According to AK13, Al5PAs3Sb [C2] (C2 order with 50% unlike pairs) has an effective mass of electrons of 0.49 m₀.
According to DFT-PBEsol, AgZnNbO4 [I-4] has an effective mass of electrons of 0.61 m₀.
According to rev-vdW-DF2, Bi2Sb2STe5 [R3m] (-1% uniaxial strain along [11-20]) (remark: doubtful: the gap is so narrow that the bands may be inverted) has an effective mass of electrons of 0.17 m₀.
At the DFT-PBEsol level, KAsTi2O6 [Amm2] (at 6 GPa) (remark: doubtful) shows an effective mass of electrons of 0.98 m₀.
At the AM05 level, HgZn5S5Se [P3m1] shows an effective mass of electrons of 0.14 m₀.
At the DFT-HSE06 level, In3Al3P4As2 [P3m1] ((0001) biaxial strain, ε = +3%) shows an effective mass of electrons of 0.12 m₀.
According to revTPSS, Mg6Te5Se [C2/m] (remark: doubtful) has an effective mass of electrons of 0.23 m₀.
According to DFT-PBEsol, BaRhO6I [P312] (remark: doubtful: two programs disagree under PBEsol) has an effective mass of electrons of 1.50 m₀.
According to WC, CsHgN3O6 [R3] ((0001) biaxial strain, ε = -1.5%) has an effective mass of electrons of 0.43 m₀.
According to DFT-PBEsol, Mg4ZnS5 [R3m] (+1.5% uniaxial strain along [11-20], other dimensions held) has an effective mass of electrons of 0.23 m₀.
At the DFT-PBEsol level, Sc2S3 [Fddd] (remark: doubtful) shows an effective mass of electrons of 0.41 m₀.
According to SCAN+rVV10, C2H6Mg [P21/c] has an effective mass of electrons of 0.44 m₀.
According to DFT-PBEsol, Ba3ZnO4 [Amm2] has an effective mass of electrons of 0.43 m₀.
According to DFT-HSE06, KTlO [C2/m] (-3.6% uniaxial strain along [010]) has an effective mass of electrons of 0.39 m₀.
According to WC, PbBiSe2F [P4/nmm] has an effective mass of electrons of 0.19 m₀.
At the PBEsol+D3 level, In2CS [I-42d] shows an effective mass of electrons of 0.08 m₀.
At the optB88-vdW level, BaPdS2 [Cmcm] ((001) biaxial strain, ε = -3%) (remark: doubtful) shows an effective mass of electrons of 0.54 m₀.
According to DFT-PBEsol, CdTiP2O8 [C2/m] (remark: doubtful) has an effective mass of electrons of 2.23 m₀.
According to DFT-r2SCAN, Mg3Al3Si2TaO14 [P321] (remark: doubtful) has an effective mass of electrons of 3.48 m₀.
At the DFT-PBEsol level, ordered Zn0.5Cd0.5GePAs [C2] shows an effective mass of electrons of 0.04 m₀.
According to DFT-r2SCAN, ordered Ga0.2Al0.8N [I4/m] (uniaxial [100] strain of -4.5%) has an effective mass of electrons of 0.42 m₀.
At the DFT-PBEsol level, wurtzite MgTe [P63mc] (-1.5% uniaxial strain along [11-20]) shows an effective mass of electrons of 0.17 m₀.
At the r²SCAN+D3(BJ) level, Sc2STe2 [Cm] (remark: doubtful: the gap is so narrow that the bands may be inverted) shows an effective mass of electrons of 0.60 m₀.
According to DFT-r2SCAN, ordered Ga0.2Al0.8P0.2As0.8 [Imm2] (remark: doubtful) has an effective mass of electrons of 0.33 m₀.